First-principles data

formula & space group & case & functional & remark & result \\
\hline
hydroxylated ($\bar{1}$11) facet of m-HfO$_2$ bearing 2.3 terminal and 2.3 bridging OH groups plus 2.3 adsorbed H$_2$O per nm² & - & O atom (in C9H21O3Ti; bonded to C and Ti; one of 2 alike) of the adsorbed product of the step O-H* + Ti(OiPr)4 → O-Ti(OiPr)3* + iPrOH, coverage 0.76 × 10¹⁴ cm⁻² & r2SCAN ΔSCF on r2SCAN+rVV10 geometries & not checked against measurements; the product may have lower forms & core-electron binding-energy shift of O 1s relative to O bonded to C and Ti in Ti(OiPr)4 vapour -0.57 eV; initial-state part of the O 1s shift (relative to O bonded to C and Ti in gaseous Ti(OiPr)4) 0.51 eV; final-state (screening) part of the O 1s shift (relative to O bonded to C and Ti in gaseous Ti(OiPr)4) -1.08 eV \\
amorphous oxide with a metal composition of In:Ga:Zn = 2:3:1 & - & O atom (neighbours Ga at 1.95 Å (which has 4 O), In at 2.09 Å (4 O), In at 2.26 Å (5 O), In at 2.43 Å (6 O); 2.96 Å from the defect) at an O vacancy holding one H (charge +1; as H on metal; the missing O was bonded to 2 In and 2 Ga; nearest metals Ga at 1.9 Å, In at 2.3 Å, Ga at 2.5 Å, In at 2.8 Å and Ga at 3.6 Å) & HSE06 ΔSCF on r2SCAN geometries & not checked against measurements; a learned potential made the glass; without the cell's charged background, about 0.2 eV higher per unit of positive charge & O 1s chemical shift in binding energy, referenced to the average of all O sites in the defect-free film 0.73 eV \\
nitrided SiO2 on 4H-SiC(11-20) & - & O atom (bonded to 1 C at 1.41 Å and 1 Si at 1.64 Å with an angle of 133°; bonded to the added C; 0.3 Å into the amorphous SiO2 from the interface) at C on Si's site (charge 0; 0.9 Å into the 4H-SiC from the interface) in a stack & PBEsol ΔSCF on HSE06 geometries & atoms' shifts narrowly missed their lab check; one small model of the interface & O 1s chemical shift relative to the same atom in the absence of the defect 0.21 eV; O 1s ΔBE, initial-state part (with defect minus without, same atom) 0.41 eV; final-state contribution to the O 1s core-level shift relative to the same atom without the defect -0.20 eV \\
amorphous In-Ga oxide (In:Ga = 2:1) & - & O atom (neighbours Ga at 1.88 Å (which has 4 O), In at 2.10 Å (5 O), In at 2.12 Å (5 O); 3.07 Å from the defect) at an O vacancy holding one H (charge -1; as H on metal; the missing O was bonded to 2 In and 1 Ga; nearest metals Ga at 1.9 Å, In at 2.2 Å, In at 2.3 Å, In at 3.0 Å and In at 3.6 Å) & LAK ΔSCF on r2SCAN geometries & not checked against measurements; a learned potential made the glass; it may ionize in a larger cell; metals trap two of the electrons, and in HSE06 such forms are almost never as stable as charge +1; includes a lasting rearrangement of the glass; without the cell's charged background, about 0.2 eV higher per unit of positive charge & O 1s chemical shift in binding energy, referenced to the average of all O sites in the defect-free film -0.02 eV \\
clean (001) face of ZrO$_2$ in the monoclinic phase & - & O atom (in C5H7O2; bonded to C, and to Zr of the surface; accepting an H bond from O) of reacted acetylacetone (enol) (split into C5H7O2 (on Zr) and H (on O)), coverage 0.93 × 10¹⁴ cm⁻² & r2SCAN ΔSCF on r2SCAN+rVV10 geometries & not checked against measurements; the surface is metastable, as it has a lower form; other products may be lower & O 1s binding energy minus that of O bonded to C in gaseous acetylacetone 0.55 eV; initial-state part of the O 1s shift (relative to O bonded to C in gaseous Hacac) 1.91 eV; ΔBE_fs(O 1s) relative to O bonded to C in gas-phase Hacac -1.36 eV \\
amorphous Al2O3 on amorphous In3GaZn2O8 & - & O atom (bonded to 1 Zn at 1.88 Å, 1 Ga at 1.92 Å and 1 In at 2.05 Å; 1.7 Å from the defect's centre; 5.9 Å into the amorphous In3GaZn2O8 from the interface) at an O vacancy (charge +2; 6.8 Å into the amorphous In3GaZn2O8 from the interface) in a stack & PBEsol ΔSCF on HSE06 geometries & atoms' shifts narrowly missed their lab check; one small model of the interface; includes a wider rearrangement of the stack; an unsure alignment & O 1s chemical shift relative to the same atom in the absence of the defect -0.28 eV; O 1s ΔBE, initial-state part (with defect minus without, same atom) -0.23 eV; final-state contribution to the O 1s core-level shift relative to the same atom without the defect -0.05 eV \\
unfunctionalized (0001) face of hexagonal La$_2$O$_3$ & - & O atom (bonded to C, and to 2 La of the surface) of intact adsorbed HCOOH, coverage 0.83 × 10¹⁴ cm⁻² & HSE06 ΔSCF on r2SCAN+rVV10 geometries & its lab check passed, but had no case like this; the substrate's O line converged slowly; at best metastable, as a reacted form is lower; a bond of the surface opens; a little less sure, as it converged slowly & O 1s chemical shift referenced to the substrate's own O 1s line 2.05 eV \\
amorphous oxide with a metal composition of In:Ga:Zn = 3:2:1 & - & O atom (neighbours Ga at 1.92 Å (which has 4 O), Ga at 1.96 Å (4 O), Ga at 1.97 Å (4 O), In at 2.45 Å (6 O); 2.22 Å from the defect) at an O vacancy (charge +2; the missing O was bonded to 1 In and 2 Ga; nearest metals Ga at 1.9 Å, Ga at 2.1 Å, In at 2.1 Å, In at 3.3 Å and Ga at 3.5 Å) & HSE06 ΔSCF on r2SCAN geometries & not checked against measurements; a learned potential made the glass; includes a lasting rearrangement of the glass; without the cell's charged background, about 0.2 eV higher per unit of positive charge & O 1s chemical shift in binding energy, referenced to the average of all O sites in the defect-free film 1.52 eV \\
amorphous Ga-Zn oxide (Ga:Zn = 2:1) & - & O atom (neighbours Ga at 1.84 Å (which has 4 O), Ga at 1.87 Å (3 O), Zn at 1.95 Å (4 O); 2.62 Å from the defect) at an O vacancy holding two H (charge 0; as two H on metals; the missing O was bonded to 2 Ga and 1 Zn; nearest metals Ga at 1.7 Å, Ga at 1.9 Å, Zn at 2.0 Å, Zn at 3.0 Å and Ga at 3.1 Å) & LAK ΔSCF on r2SCAN geometries & not checked against measurements; a learned potential made the glass & O 1s chemical shift in binding energy, referenced to the average of all O sites in the defect-free film -0.06 eV \\
amorphous SiO2 between TiN(001) electrodes with 1.7 more O per nm² & - & O atom (bonded to 2 Si at 1.64 to 1.75 Å and 1 Ti at 2.18 Å; 3.3 Å from the defect's centre; 2.1 Å into the amorphous SiO2 from the electrode's outer plane) at F on O's site (2.0 Å into the amorphous SiO2 from the electrode's outer plane) in a stack & r2SCAN ΔSCF & atoms' shifts narrowly missed their lab check; one small model of the interface; the shift's zero is unsure by a few tenths of an eV & shift in the oxygen 1s core-electron binding energy from its mean between 3 and 5.5 Å from the metal in defect-free amorphous SiO$_2$ -0.03 eV \\
alpha-alumina & R$\bar{3}$c, #167 & defect pair of an Y-for-Al substitution and an Y-for-Al substitution, charge 0, atom: O with 2 Al at 1.81 to 1.94 Å and 2 Y at 2.06 to 2.22 Å, 2.1 Å from the defect & HSE06 ΔSCF on r2SCAN geometries & such values missed their lab check & E$_B$(O 1s) − E$_B$(O 1s, perfect crystal) -0.72 eV \\
amorphous oxide with a metal composition of In:Ga:Zn = 3:1:1 & - & O atom (neighbours Ga at 1.88 Å (which has 5 O), Ga at 2.00 Å (5 O), In at 2.17 Å (6 O)), quenched structure 5, no defects & HSE06 ΔSCF on r2SCAN geometries & not checked against measurements; a learned potential made the glass & O 1s chemical shift in binding energy, referenced to the average of all O sites in the defect-free film -0.04 eV \\
a-SiO$_2$ on a-InGaZnO$_4$ (model 2) & - & O atom (bonded to 1 H at 0.97 Å and 1 Si at 1.58 Å with an angle of 128°; bonded to the added H; 4.2 Å into the amorphous SiO2 from the interface) at an O vacancy with added H (charge +3; 4.6 Å into the amorphous SiO2 from the interface) in a stack & r2SCAN ΔSCF on HSE06 geometries & atoms' shifts narrowly missed their lab check; one small model of the interface; includes a wider rearrangement of the stack; atoms move off their sites; the passivant doesn't stay bonded at the defect & O 1s chemical shift relative to the same atom in the absence of the defect 1.80 eV \\
C-type scandium oxide & - & defect pair of an O vacancy defect and an interstitial H atom, charge +1, atom: O with 4 Sc at 2.02 to 2.18 Å, 4.2 Å from the defect & PBEsol ΔSCF on r2SCAN geometries & such values missed their lab check; the H fills the vacancy & E$_B$(O 1s) − E$_B$(O 1s, perfect crystal) 0.38 eV \\
SiO$_2$ on (110) silicon & - & O atom (bonded to 2 Si at 1.62 to 1.66 Å with an angle of 136°; 3.8 Å from the defect's centre; 0.2 Å into the amorphous SiO2 from the interface) at interstitial H (charge -1; 1.3 Å into the amorphous SiO2 from the interface) in a stack & r2SCAN ΔSCF on HSE06 geometries & atoms' shifts narrowly missed their lab check; one small model of the interface & O 1s chemical shift from the average binding energy in the bulk-like region of the amorphous SiO$_2$ in the absence of the defect -1.33 eV \\
amorphous HfO$_2$ film on amorphous InGa$_3$Zn$_2$O$_8$ & - & O atom (bonded to 4 Hf at 2.05 to 2.80 Å; 3.6 Å from the defect's centre; 3.4 Å into the amorphous HfO2 from the interface) at an O vacancy with added 2 F (charge 0; 0.2 Å into the amorphous HfO2 from the interface) in a stack & HSE06 ΔSCF & atoms' shifts narrowly missed their lab check; one small model of the interface; includes a wider rearrangement of the stack; a lower structure may be missing & O 1s chemical shift from the average binding energy in the bulk-like region of the amorphous HfO$_2$ in the absence of the defect -0.38 eV \\
amorphous oxide of In and Zn in the atomic ratio 2:1 & - & O atom (of a hydroxyl; neighbours Zn at 1.99 Å (which has 4 O), In at 2.15 Å (5 O), Zn at 2.32 Å (5 O); H at 0.987 Å; 0.99 Å from the defect) at interstitial H (charge +1; as a hydroxyl; nearest metals Zn at 2.3 Å, Zn at 2.4 Å, In at 2.7 Å, Zn at 2.9 Å and In at 2.9 Å) & LAK ΔSCF on r2SCAN geometries & a learned potential made the glass; without the cell's charged background, about 0.2 eV higher per unit of positive charge & O 1s chemical shift in binding energy, referenced to the average of all O sites in the defect-free film 1.92 eV \\
magnesium oxide & - & defect pair of an Al-for-Mg substitution and a Na-for-Mg substitution, charge 0, atom: O with 1 Al at 1.94 Å, 4 Mg at 2.02 to 2.27 Å and 1 Na at 2.22 Å, 1.9 Å from the defect & HSE06 ΔSCF on r2SCAN geometries & such values missed their lab check & E$_B$(O 1s) − E$_B$(O 1s, perfect crystal) 0.02 eV \\
amorphous oxide with a metal composition of In:Ga:Zn = 1:4:1 & - & O atom (of a hydroxyl; neighbours Ga at 1.90 Å (which has 4 O), Ga at 2.05 Å (5 O); H at 0.984 Å; 0.98 Å from the defect) at interstitial H (charge +1; as a hydroxyl; nearest metals Ga at 2.4 Å, Ga at 2.4 Å, Ga at 2.8 Å, Zn at 3.0 Å and Ga at 3.1 Å) & HSE06 ΔSCF on r2SCAN geometries & a learned potential made the glass; without the cell's charged background, about 0.2 eV higher per unit of positive charge & O 1s chemical shift in binding energy, referenced to the average of all O sites in the defect-free film 1.82 eV \\
hydroxylated bixbyite Y2O3(111), with 3.1 bridging OH per nm² & - & O atom (in C2F3O2; bonded to C, and to 2 Y of the surface) of the adsorbed product of the step OH* + CF3COOH → O2CCF3* + H2O, coverage 0.52 per nm² & PBEsol ΔSCF on r2SCAN+rVV10 geometries & not checked against measurements; the product may have lower forms & O 1s BE shift (reference: O attached to C in CF$_3$COOH vapor) -2.89 eV \\
amorphous oxide with a metal composition of In:Ga:Zn = 1:1:4 & - & O atom (neighbours Zn at 1.90 Å (which has 4 O), Zn at 1.92 Å (4 O), Zn at 1.93 Å (4 O), In at 2.58 Å (6 O); 2.68 Å from the defect) at interstitial H (charge -1; as H on metal; nearest metals Zn at 1.7 Å, In at 2.0 Å, Zn at 2.8 Å, In at 3.3 Å and Zn at 3.4 Å) & HSE06 ΔSCF on r2SCAN geometries & not checked against measurements; a learned potential made the glass; usually not the lowest form at this charge; without the cell's charged background, about 0.2 eV higher per unit of positive charge & O 1s chemical shift in binding energy, referenced to the average of all O sites in the defect-free film -0.40 eV \\
Si$_3$N$_4$ capped with SiO$_2$ & - & O atom (bonded to 3 Si at 1.76 to 1.83 Å; 4.3 Å from the defect's centre; 1.6 Å into the amorphous SiO2 from the interface) at an O vacancy (charge +2; 0.2 Å into the amorphous SiO2 from the interface) in a stack & r2SCAN ΔSCF on HSE06 geometries & atoms' shifts narrowly missed their lab check; one small model of the interface; the defect has rebonded away from its first site & O 1s chemical shift relative to the same atom in the absence of the defect 2.70 eV \\
monoclinic HfO2(001) between TaN(001) electrodes & - & O atom (bonded to 2 Hf at 1.89 to 2.12 Å and 1 Ta at 2.22 Å; 3.1 Å from the defect's centre; 2.0 Å into the monoclinic HfO2(001) from the electrode's outer plane) at Cl on O's site (2.2 Å into the monoclinic HfO2(001) from the electrode's outer plane) in a stack & LAK ΔSCF on r2SCAN geometries & atoms' shifts narrowly missed their lab check; one small model of the interface; the stack has a lower, rebuilt form; the shift's zero is unsure by a few tenths of an eV & O 1s binding energy shift referenced to the average in defect-free monoclinic HfO$_2$(001) at 3–5.5 Å from the metal 0.06 eV \\
amorphous HfO$_2$ layer between (110)-oriented tungsten electrodes with an additional 6.2 oxygen atoms per square nanometre & - & O atom (bonded to 4 Hf at 2.11 to 2.32 Å; 2.5 Å from the defect's centre; 3.5 Å into the amorphous HfO2 from the electrode's outer plane) at H on O's site (1.3 Å outside the electrode's outer plane) in a stack & PBEsol ΔSCF on r2SCAN geometries & atoms' shifts narrowly missed their lab check; one small model of the interface; the stack has a lower, rebuilt form & O 1s chemical shift relative to the same atom in the absence of the defect 0.06 eV; O 1s ΔBE, initial-state part (with defect minus without, same atom) 0.16 eV; final-state contribution to the O 1s core-level shift relative to the same atom without the defect -0.10 eV \\